Computed values

Within GGA-PBE, FeGeSi (Ima2) (+1.8% shear strain between [001] and [100]) is found to have a near-Fermi-level density of states (DOS, window half-width ≈ 0.2 eV) of 0.442 states/eV per atom, a spin polarisation near the Fermi level of -25.70 %, a maximum atom-resolved spin moment of 1.129 Bohr magnetons, an energy relative to the unstrained structure of 0.930 meV atom⁻¹ and a τ_shear of 1.255 GPa. Within GGA-PBE, Hf2VMoN4 (P4mm) (remark: not the ground state) is found to have a near-Fermi-level density of states (DOS, window half-width ≈ 0.2 eV) of 0.591 states/eV per atom, a spin polarisation near the Fermi level of 15.35 % and a maximum atom-resolved spin moment of 1.295 Bohr magnetons.